First-principles data

Within r²SCAN, a neutral V_Mn center in orthorhombic MnZrSi2 (space group Pbam, #55) (under Mn-rich conditions, 8i site with fractional coordinates 0.09, 0.75, 0.25) is found to have a defect formation enthalpy ΔH_f of 2.13 eV.